{"compound": "rhombohedral lanthanum aluminum oxide", "space_group": "R-3c", "system": "Ca atom occupying a La lattice site, in its lowest form at each charge", "method": "HSEsol", "remark": "rough, as the host's stress is far from linear; not checked against measurements", "pressure coefficient of ε(0/-1) − EV [meV/GPa]": 0, "pressure coefficient of the energy separation from the (0/-1) level up to the CBM [meV/GPa]": -11}
{"compound": "alpha-quartz SiO2", "space_group": "P3221", "system": "Ga on Si's site next to Mg on Si's site, in its lowest form at each charge", "method": "DD-r²SCAN", "remark": "depends on the cell's size; not checked against measurements", "pressure coefficient of ε(0/-1) − EV [meV/GPa]": 139, "pressure coefficient of the energy separation from the (0/-1) level up to the CBM [meV/GPa]": -10}